Calculated properties

crystal; symmetry; method; result
Cs2F6KRb3; C2/m, no. 12; r2SCAN meta-GGA; "mean atoms-in-molecules (AIM) basin volume for Cs 34.6 Å3; mean atoms-in-molecules (AIM) basin volume for Rb 26.7 Å3; mean atoms-in-molecules (AIM) basin volume for K 21.3 Å3; mean atoms-in-molecules (AIM) basin volume for F 18.5 Å3"
Bi3S6Sb; Cmc2_1, no. 36; HSE06 hybrid DFT; "theoretical direct gap E_g^dir 1.91 eV; theoretical band gap including spin-orbit coupling 1.13 eV; theoretical min. direct gap (incl. SOC) 1.27 eV"
C26H24Cl2CoN8O10S2; P-1, no. 2; r2SCAN+rVV10; "cobalt 3d occupation number per atom 7.2; barycentre of the filled part of the Co 3d band referenced to the valence band edge E_v -1.84 eV; carbon 2p occupation number per atom 2.6; barycentre of the filled part of the C 2p band referenced to the valence band edge E_v -5.50 eV; oxygen 2p occupation number per atom 4.7; barycentre of the filled part of the O 2p band referenced to the valence band edge E_v -4.26 eV"
F6MgRbTi; Imma, no. 74; r2SCAN+U; "minimum Mg–F interatomic distance 1.93 Å; minimum Ti–F interatomic distance 1.95 Å; minimum Rb–F interatomic distance 2.93 Å"